- InGaZnO4 (P2/m), point defect W_Ga, Ga and Zn ordered in rows, charge +1, spin 1, about Cs symmetry, nucleus: O with 1 Ga at 1.92 Å, 1 W at 1.93 Å and 1 Zn at 2.04 Å, 1.93 Å from the atom with the most spin, mean of 2 alike: r2SCAN on HSE06 geometries (remark: in a test radical the isotropic part was over 25% off the all-electron value) isotropic part of the ¹⁷O hyperfine tensor -7.02 MHz, electron–nuclear dipolar coupling constant T for ¹⁷O (A∥ = A_iso + 2T) -5.41 MHz
- cubic ZnTe, point defect Ga_Zn, defect charge +1, concentration 1e20 cm⁻³, carrier-phonon scattering not included: HSE06 (partly with r2SCAN force constants) + T-matrix and Boltzmann transport (remark: the same calculation in r2SCAN missed its lab check on dopants that give free carriers; the defect's scattering is probably a little low) reduction in lattice thermal conductivity at 300 K 5.9 %, Δ(1/κ) at 300 K 3.5 m K/kW
- amorphous Ga-Zn-O with Ga:Zn = 1:1, O atom (bonded to 2 Ga and 1 Zn; 2.48 Å from the defect) at interstitial H (charge -1; as H on metal; nearest metals Ga at 1.5 Å, Zn at 2.1 Å, Ga at 2.7 Å, Zn at 2.9 Å and Ga at 3.1 Å): HSE06 on r2SCAN geometries (remark: such values missed their lab check; a learned potential made the glass; usually not the lowest form at this charge; includes a lasting rearrangement of the glass) nuclear quadrupole coupling constant C_Q of ¹⁷O 5.30 MHz
- Si(OH)-Si bond at a vertex of a ten-atom silicon cage with H caps, as on Si(111), under aqueous H2O2/HCl oxidation, microsolvated by 3 additional waters, 1 M etchant with its components preassociated, oxidation via a stepwise route: ωB97M-V/SMD//B3LYP-D4 (remark: this method missed its lab check; the change with temperature is unreliable) Gibbs energy of activation at 80 °C taken as the largest increase from the reactants or any preceding minimum 124.4 kJ mol⁻¹, log10 of the reaction rate per bond in 1/s from the Eyring equation at 80 °C with the preassociated etchant complex at 1 M -5.5
- polar orthorhombic (Pca21) HfO2 with Ti on 6.25% of the cation sites, epitaxially strained to the (001) plane of the polar phase at +1% biaxial strain, in its own lowest-energy orientation, single Hf30Ti2O64 SQS: r2SCAN+rVV10 (remark: not checked against measurements) calculated VBM–CBM gap (counting any defect levels) 3.39 eV
- amorphous In-Zn-O with In:Zn = 2:1, O atom (bonded to 4 In at 2.17 to 2.23 Å), quenched, defect-free, sample ID 3: LAK on r2SCAN geometries (remark: such values missed their lab check; a learned potential made the glass; the sign means little, as η is near 1) nuclear quadrupole coupling constant C_Q of ¹⁷O 2.21 MHz
- adsorbate-free cubic-phase TaN(100) with structural distortion, C atom (bonded to 2 O and C, and to N of the surface) of intact adsorbed EtCOOH, at a coverage of 0.65/nm²: RPBE ΔSCF on r2SCAN+rVV10 geometries (remark: not checked against measurements; the thin slab distorts; the surface is metastable, as it has a lower form; the slab is probably too thin, so it may be 0.4 eV off; at best metastable, as a reacted form is lower) ΔBE (C 1s, adsorbate-free surface WF added) vs. C bonded to 2 O and C in EtCOOH gas -2.75 eV
- amorphous In-Ga-Zn oxide (In:Ga:Zn = 5:1:6), O atom (bonded to 3 In and 1 Zn; 3.94 Å from the defect) at an O vacancy with one H 2.4 Å away (charge -1; as H on metal; the missing O was bonded to 1 In and 2 Zn; the metals nearest to the vacant site are Zn at 1.5 Å, Zn at 1.6 Å, In at 2.4 Å, Zn at 2.8 Å and Zn at 2.9 Å): HSE06 on r2SCAN geometries (remark: such values missed their lab check; a learned potential made the glass; it may ionize in a larger cell; metals trap two of the electrons, and in HSE06 such forms are almost never as stable as charge +1) nuclear quadrupole coupling constant C_Q of ¹⁷O 2.70 MHz